| compound | space group | case | method | remark | result |
|---|---|---|---|---|---|
| Si-I | - | Bi–Pt complex (Bi_Si–Pt_Si), charge 0, spin 1/2, about Cs symmetry, nucleus: Si with 4 Si at 2.34 to 2.36 Å, 3.61 Å from the atom with the most spin, mean of 2 alike | DD-PBE0 on HSE06 geometries | the ground state is unsure | Voronoi spin population of the atom 0.021 electrons |
| sinoite (Si2N2O) | - | Al–P complex (Al_Si–P_Si), charge -1, spin 1/2, about C1 symmetry, nucleus: Si with 1 O at 1.62 Å and 3 N at 1.71 to 1.73 Å, 2.98 Å from the atom with the most spin | r2SCAN on HSE06 geometries | this charge is never the stable one; the isotropic part lacks core polarization | isotropic ²⁹Si hyperfine parameter A_iso -18.1 MHz; b(²⁹Si) (A∥ = a + 2b) -1.34 MHz |
| a 5-atom Zn cluster on a free monolayer of MoS2, with one top S in 16 missing | - | lowest flat-lying form | r2SCAN+rVV10 | the flat form isn't level | d_min(Zn-Zn) in the cluster 2.36 Å; min. distance to a surface sulfur atom 2.52 Å; Q_Bader of the cluster 1.26 e; μ_spin(cluster), Hirshfeld 0.5 μ_B; adhesion energy from a single-point free-cluster reference at the supported geometry (positive if bound) 3.81 eV |
| Nb | Im-3m | Cr interstitial (Cr_i) | r2SCAN meta-GGA | - | Bader charge on Cr -0.71 e; Cr magnetic moment 0 μ_B; relaxation volume ΔV_rel 18.5 Å³; nearest Cr–Nb separation 2.21 Å |
| the reaction Ru(tmm)(CO)3* → Ru(tmm)(CO)2* + CO* on Ru(0001) precovered with 7.5 CO per nm² | - | 1.59 nm² cell, tmm: trimethylenemethane | r2SCAN+rVV10//rev-vdW-DF2 | the same calculation in rev-vdW-DF2 missed its lab check on clean surfaces' barriers; an earlier saddle may be higher; the clean surface's value is doubtful | transition-state energy relative to that on the clean surface, both referenced to the gas phase 0.62 eV |
| splitting of adsorbed SiBr2N(CH3)2 into adsorbed SiBrN(CH3)2 and one bromine adatom on the silicon-terminated (210) face of HfSi (axis lengths b < c < a) | - | - | harmonic transition-state theory on RPBE//rev-vdW-DF2 | no saddle was found on the path | log10 kb (s⁻¹ per site, unit coverages) at 300 °C 3.4 |
| monoclinic HfO2 | P21/c | Ca on Hf's site next to N on O's site, charge 0, spin 1/2, on the O site with 3 Hf at a mean 2.08 Å, about C1 symmetry, nucleus: Hf with 7 O at 2.07 to 2.24 Å and 1 N at 2.28 Å, 2.28 Å from the atom with the most spin | HSE06 hybrid DFT | the isotropic part lacks core polarization | ¹⁷⁷Hf principal hyperfine coupling constant (smallest in magnitude) -8.69 MHz; ¹⁷⁷Hf HFC principal value Aii (second largest in magnitude) -9.29 MHz; largest-magnitude principal value of the ¹⁷⁷Hf hyperfine tensor -10.1 MHz |
| pristine (111) facet of bixbyite-phase In2O3 | - | etch step *InCl2 + HCl(g) → *InCl2-Cl + H (on 1 O) (HCl splitting its H-Cl bond; once the site has reacted with 2 HCl), in-plane cell area of 1.78 nm² | r2SCAN+rVV10 | the reference surface relaxed to a lower form; charges from the smooth valence density | AIM atomic charge of the reacting In at the TS geometry 1.92 e; AIM atomic charge of the reacting O at the TS geometry -1.23 e; AIM atomic charge of the reacting Cl at the TS geometry -0.42 e; AIM atomic charge of the reacting H at the TS geometry 0.39 e |